Computed values

r2SCAN+D3(BJ) predicts that triclinic AlIn$_{3}$Se$_{4}$ (P1) (remark: doubtful: the cell and its end members may not have kept one structure) has an E$_{mix}$ (ref. InSe and AlSe, both C2/m) of -2.978 meV per atom.

r2SCAN+D4 predicts that triclinic AlInSe$_{2}$ (P1) (remark: doubtful: the cell and its end members may not have kept one structure) has an E$_{mix}$ (ref. InSe and AlSe, both C2/m) of -14.14 meV per atom.